{"formula": "gas-phase dissociative electron attachment e⁻ + Se(NMe2)2 → Se(NMe2) + NMe2⁻", "xc": "PBE0-D3(BJ)//ωB97X-D3(BJ)", "remark": "not checked against measurements", "thermochemical threshold Eth(0 K) [eV]": 1.30}
{"formula": "gas-phase dissociative electron attachment e⁻ + tBuOH → OtBu + H⁻", "case": "parent molecule: tert-butanol", "xc": "PBE0-D3(BJ)//ωB97X-D3(BJ)", "remark": "not checked against measurements", "thermochemical threshold Eth(0 K) [eV]": 3.71}
{"formula": "dissociative electron attachment to gas-phase ZnI₂ yielding ZnI⁻ + I", "xc": "CCSD(T)//ωB97X-D3(BJ)", "remark": "not checked against measurements", "thermochemical threshold Eth(0 K) [eV]": 0.90}
{"formula": "the gas-phase dissociative electron attachment e⁻ + ZrCl3(SMe) → ZrCl3⁻ + SMe", "xc": "r2SCAN-D4//ωB97X-D3(BJ)", "remark": "not checked against measurements; a ground state's spin is unsure", "thermochemical threshold Eth(0 K) [eV]": 2.26}
{"formula": "the gas-phase dissociative electron attachment e⁻ + Hf(NEt2)2 → Hf(NEt2) + NEt2⁻", "xc": "B2GP-PLYP-D3(BJ)//ωB97X-D3(BJ)", "remark": "not checked against measurements", "thermochemical threshold Eth(0 K) [eV]": 3.24}
{"formula": "the gas-phase dissociative electron attachment e⁻ + PH2(SiH3) → PH2 + SiH3⁻", "xc": "PBE0-D3(BJ)//ωB97X-D3(BJ)", "remark": "not checked against measurements", "thermochemical threshold Eth(0 K) [eV]": 1.63}
{"formula": "the gas-phase dissociative electron attachment e⁻ + Pt(OAc) → Pt⁻ + OAc", "xc": "CCSD(T)//ωB97X-D3(BJ)", "remark": "not checked against measurements", "thermochemical threshold Eth(0 K) [eV]": 0.93}
{"formula": "the gas-phase dissociative ionization e⁻ + RhH(CO)2 → Rh(CO)2⁺ + H + 2 e⁻", "xc": "r2SCAN-D4//ωB97X-D3(BJ)", "remark": "not checked against measurements; a ground state's spin is unsure", "thermochemical threshold Eth(0 K) [eV]": 10.87}
{"formula": "dissociative electron attachment to gas-phase CCl₂I₂ yielding CCl₂I⁻ + I", "xc": "PBE0-D3(BJ)//ωB97X-D3(BJ)", "remark": "not checked against measurements", "thermochemical threshold Eth(0 K) [eV]": -0.51}
{"formula": "gas-phase ion-pair formation e⁻ + WF6(NHMe2) → WF5(NHMe2)⁺ + F⁻ + e⁻", "xc": "PBE0-D3(BJ)//ωB97X-D3(BJ)", "remark": "not checked against measurements", "thermochemical threshold Eth(0 K) [eV]": 8.42}
{"formula": "the gas-phase dissociative ionization e⁻ + MoCpBr → MoBr⁺ + Cp + 2 e⁻", "xc": "B2GP-PLYP-D3(BJ)//ωB97X-D3(BJ)", "remark": "not checked against measurements", "thermochemical threshold Eth(0 K) [eV]": 12.06}
{"formula": "the gas-phase dissociative electron attachment e⁻ + TaF5(PMe3) → TaF4(PMe3) + F⁻", "xc": "ωB97M-V//ωB97X-D3(BJ)", "remark": "not checked against measurements", "thermochemical threshold Eth(0 K) [eV]": 2.87}